Calculated properties

| Formula | Symmetry | System | Method | Remark | Formation energy [eV] |
|---|---|---|---|---|---|
| sodium lithium niobium oxide (NaLiNb$_2$O$_6$) | R3 | neutral O vacancy (4-fold site), 40-atom cell, from the pure elements | SCAN | doubtful: it includes the strain energy of another functional's geometry | 6.09 |